Crystal & Symmetry & Case & Functional & Remark & Result \\
\hline
In2AsPO6 & R3m & - & GGA-PBEsol & - & theoretical E_g^dir 2.632 eV \\
3R-Ta2CS2 & R-3m & +2% biaxial strain in the (0001) plane & OFR2 & - & DOS near E_F (about ±0.2 eV) 0.286 states/eV per atom \\
C6HI2N3O6 & C2 & at 1.5 GPa & TASK & doubtful & electron band mass 3.57 m0 \\
Ni-Au-Sn-Bi compound Ni3Au6Sn2Bi & P3m1 & - & HLE17 & - & theoretical band gap 0.0 eV \\